{"formula": "amorphous HfO₂ with 6.7 F/nm²", "case": "etch step *HfF4 + HF(g) → *HfF4-F + H (on 1 O) (HF splitting its H-F bond), initial bond lengths at one Hf site: Hf–O 1.96, 2.03, 2.03 Å, Hf–F 2.16, 2.18, 2.25, 2.43 Å, cell area 1.19 nm²", "xc": "HSE06-D3(BJ)//r2SCAN+rVV10", "remark": "not checked against measurements; a barrierless path may exist; a higher saddle may lie on the way; one patch of a glass that a learned potential made; one site of one small amorphous model; other bonds change too; the product isn't quite the equation's; the saddle covers only a later part of the step; the saddle covers only part of the step; the surface is metastable, as it has a lower form", "reverse reaction barrier [eV]": 0.09}